Relaxed structures from a DFT study of the reaction NH3(g) → NH2* + H* (dissociative adsorption; NH2 goes to the Ga atom and H to the P atom) at two bonded surface atoms (bare Ga and bare P) on clean GaP(110)

They can include metastable forms, forms that only their symmetry keeps from distorting, and reference structures, such as a clean host or a free molecule. Many lattices were held, and may come from another functional. Learned potentials proposed many of the starting structures, and made any amorphous part.

A slab (30 Ga, 15 H, 1 N and 30 P atoms), relaxed in r2SCAN+rVV10 with the first 24 atoms held:
76
Lattice="11.5332 0 0 0 10.8736 0 0 0 25" pbc="T T F"
H 1.922 3.625 6
H 5.767 3.625 6
H 9.611 3.625 6
H 1.922 9.062 6
H 5.767 9.062 6
H 9.611 9.062 6
H 0 0.534 6.114
H 3.844 0.534 6.114
H 7.689 0.534 6.114
H 0 5.97 6.114
H 3.844 5.97 6.114
H 7.689 5.97 6.114
P 0 1.359 7.282
P 3.844 1.359 7.282
P 7.689 1.359 7.282
Ga 1.922 2.718 7.282
Ga 5.767 2.718 7.282
Ga 9.611 2.718 7.282
P 0 6.796 7.282
P 3.844 6.796 7.282
P 7.689 6.796 7.282
Ga 1.922 8.155 7.282
Ga 5.767 8.155 7.282
Ga 9.611 8.155 7.282
P 1.922 4.018 9.213
P 5.767 4.006 9.226
P 9.61 4.011 9.22
Ga 3.851 5.371 9.179
Ga 7.686 5.371 9.179
Ga 11.529 5.372 9.176
P 1.922 9.447 9.22
P 5.769 9.448 9.219
P 9.609 9.452 9.214
Ga -0.001 10.808 9.178
Ga 3.846 10.804 9.167
Ga 7.688 10.813 9.18
P 3.849 1.291 11.094
P 7.687 1.279 11.123
P 11.53 1.277 11.126
Ga 1.916 2.644 11.101
Ga 9.606 2.647 11.123
Ga 5.779 2.66 11.148
P 3.847 6.708 11.129
P 7.694 6.709 11.126
P 11.522 6.717 11.117
Ga 1.92 8.07 11.112
Ga 5.773 8.076 11.115
Ga 9.605 8.09 11.113
P 1.917 4.052 13.01
P 1.919 9.449 13.041
P 5.786 9.459 13.044
P 9.595 9.474 13.036
Ga 3.853 10.776 13.002
Ga 7.682 0 13.133
P 5.774 3.972 13.084
P 9.599 4.009 13.062
Ga 3.892 5.371 13.111
Ga 7.662 5.371 13.106
Ga 11.508 5.39 13.095
Ga 11.529 10.812 13.101
Ga 1.775 2.34 14.531
Ga 9.583 2.255 14.596
Ga 1.914 7.695 14.56
Ga 5.777 7.706 14.565
Ga 9.603 7.725 14.553
P 3.873 1.382 14.851
Ga 5.948 2.668 15.08
P 7.696 1.112 15.196
P 11.513 1.11 15.183
P 3.846 6.581 15.16
P 7.696 6.575 15.162
P 11.521 6.572 15.155
H 3.689 0.507 15.949
H 5.167 4.447 16.583
N 5.705 3.589 16.675
H 6.576 3.83 17.138

A slab (30 Ga, 15 H, 1 N and 30 P atoms), relaxed in r2SCAN+rVV10 with the first 24 atoms held:
76
Lattice="11.5332 0 0 0 10.8736 0 0 0 25" pbc="T T F"
H 1.922 3.625 6
H 5.767 3.625 6
H 9.611 3.625 6
H 1.922 9.062 6
H 5.767 9.062 6
H 9.611 9.062 6
H 0 0.534 6.114
H 3.844 0.534 6.114
H 7.689 0.534 6.114
H 0 5.97 6.114
H 3.844 5.97 6.114
H 7.689 5.97 6.114
P 0 1.359 7.282
P 3.844 1.359 7.282
P 7.689 1.359 7.282
Ga 1.922 2.718 7.282
Ga 5.767 2.718 7.282
Ga 9.611 2.718 7.282
P 0 6.796 7.282
P 3.844 6.796 7.282
P 7.689 6.796 7.282
Ga 1.922 8.155 7.282
Ga 5.767 8.155 7.282
Ga 9.611 8.155 7.282
P 1.922 4.012 9.219
P 5.766 4.008 9.216
P 9.611 4.012 9.219
Ga -0.001 5.372 9.178
Ga 3.846 5.369 9.175
Ga 7.686 5.369 9.175
P 9.612 9.45 9.216
P 1.921 9.45 9.216
P 5.767 9.453 9.214
Ga -0.001 10.81 9.178
Ga 3.843 10.811 9.181
Ga 7.691 10.811 9.181
P 0 1.271 11.128
P 3.844 1.273 11.129
P 7.69 1.274 11.127
Ga 1.923 2.64 11.115
Ga 5.767 2.64 11.114
Ga 9.612 2.641 11.116
P -0.001 6.712 11.126
P 3.844 6.719 11.115
P 7.688 6.719 11.116
Ga 1.92 8.083 11.112
Ga 5.766 8.088 11.111
Ga 9.611 8.082 11.113
P 1.925 4.016 13.046
P 5.766 4 13.021
P 9.606 4.017 13.048
P 1.933 9.459 13.04
P 5.767 9.479 13.035
P 9.6 9.46 13.04
Ga -0.001 5.371 13.102
Ga 3.859 5.369 13.075
Ga 7.672 5.369 13.077
Ga 0 10.808 13.11
Ga 3.847 10.848 13.136
Ga 7.686 10.849 13.133
Ga 5.766 7.731 14.537
Ga 1.925 2.262 14.572
Ga 9.602 2.261 14.571
Ga 1.905 7.714 14.557
Ga 9.628 7.714 14.557
Ga 5.764 2.469 14.797
P 3.848 6.584 15.131
P 7.685 6.585 15.133
P 11.531 1.13 15.158
P 3.852 1.157 15.17
P 7.676 1.155 15.169
P 0 6.561 15.168
H 4.951 4.443 16.326
H 6.586 4.436 16.33
N 5.766 3.822 16.381
H 5.761 3.36 17.286

A slab (30 Ga, 15 H, 1 N and 30 P atoms), relaxed in r2SCAN+rVV10 with the first 24 atoms held:
76
Lattice="11.5332 0 0 0 10.8736 0 0 0 25" pbc="T T F"
H 1.922 3.625 6
H 5.767 3.625 6
H 9.611 3.625 6
H 1.922 9.062 6
H 5.767 9.062 6
H 9.611 9.062 6
H 0 0.534 6.114
H 3.844 0.534 6.114
H 7.689 0.534 6.114
H 0 5.97 6.114
H 3.844 5.97 6.114
H 7.689 5.97 6.114
P 0 1.359 7.282
P 3.844 1.359 7.282
P 7.689 1.359 7.282
Ga 1.922 2.718 7.282
Ga 5.767 2.718 7.282
Ga 9.611 2.718 7.282
P 0 6.796 7.282
P 3.844 6.796 7.282
P 7.689 6.796 7.282
Ga 1.922 8.155 7.282
Ga 5.767 8.155 7.282
Ga 9.611 8.155 7.282
P 1.922 4.012 9.219
P 5.766 4.008 9.216
P 9.611 4.012 9.22
Ga -0.001 5.372 9.179
Ga 3.847 5.37 9.175
Ga 7.686 5.37 9.175
P 1.921 9.45 9.216
P 5.766 9.455 9.214
P 9.612 9.45 9.216
Ga 0 10.811 9.178
Ga 3.843 10.812 9.181
Ga 7.691 10.812 9.181
P 0 1.271 11.129
P 3.842 1.275 11.129
P 7.69 1.275 11.128
Ga 1.921 2.642 11.116
Ga 5.765 2.64 11.113
Ga 9.612 2.641 11.117
P 3.843 6.72 11.115
P 7.687 6.721 11.115
P 11.531 6.713 11.127
Ga 1.919 8.084 11.113
Ga 5.764 8.092 11.11
Ga 9.61 8.084 11.113
P 1.923 4.018 13.048
P 5.764 4 13.018
P 9.604 4.019 13.046
P 1.931 9.459 13.041
P 5.765 9.481 13.034
P 9.598 9.459 13.043
Ga 3.858 5.371 13.074
Ga 7.668 5.371 13.074
Ga 11.53 5.372 13.102
Ga 3.846 10.848 13.134
Ga 11.532 10.809 13.112
Ga 7.686 10.85 13.134
Ga 5.764 7.731 14.534
Ga 1.923 2.261 14.57
Ga 9.601 2.262 14.569
Ga 1.9 7.715 14.559
Ga 9.622 7.713 14.558
Ga 5.761 2.465 14.792
P 3.845 6.587 15.13
P 7.68 6.582 15.132
P 11.528 1.131 15.159
P 3.849 1.155 15.168
P 7.675 1.156 15.169
P 11.529 6.561 15.17
H 4.962 4.47 16.275
N 5.75 3.82 16.372
H 6.591 4.405 16.362
H 5.681 3.364 17.278
